Computed values

Task: estimate the HSE06 on r²SCAN geometries result for an O atom (bonded to 2 In, 1 Ga and 1 Zn; 2.98 Å from the defect) at interstitial H (charge -1; as H on metal; nearest metals Zn at 1.7 Å, In at 2.1 Å, Zn at 2.9 Å, Ga at 3.0 Å and In at 3.2 Å) in amorphous-phase InGaZnO4 (remark: such values missed their lab check; a learned potential made the glass; usually not the lowest form at this charge; includes a lasting rearrangement of the glass).
Answer: ¹⁷O quadrupole coupling C_Q (eQV_zz/h) -3.28 MHz